First-principles data

## Na3Ga3VO8 [C2/m]
r2SCAN+U results
hole mass (along a): 9.4 m_e
hole mass (along b): 18 m_e

## MgSO3 [P2_1/c]
r2SCAN meta-GGA results
hole mass (at 2° from the normal to the ab plane): 1.8 m_e
hole mass (at 2° from a): 5.1 m_e
hole mass (along b): 30 m_e

## BaMoO4 [C2/m]
r2SCAN meta-GGA results
hole mass (along b): 8.5 m_e
hole mass (along a): 13 m_e

## KIO3 [R3]
r2SCAN meta-GGA results
hole mass (in the ab plane): 1.7 m_e
hole mass (along c): 0.99 m_e

## K3ClF2 [Immm]
r2SCAN+rVV10 results
hole mass (along a): 0.87 m_e
hole mass (along b): 12 m_e

## AgSbF6 [R-3]
r2SCAN meta-GGA results
hole mass (in the ab plane): 20 m_e
hole mass (along c): 6.6 m_e

## CeHg2Co3F12 [C2/m]
r2SCAN+U results
hole mass (along b): 3.0 m_e
hole mass (along a): 10 m_e

## Tl3Tm2ScTe6 [C2/m]
r2SCAN+rVV10 results
hole mass (normal to the ab plane): 0.14 m_e
hole mass (along a): 0.28 m_e
hole mass (along b): 0.28 m_e